DFT results

| Formula | Space group | Case | Functional | Vacuum work function [eV] |
|---|---|---|---|---|
| K3Ir4As4 | I-43m | (110) surface | r2SCAN+rVV10 | 2.5 |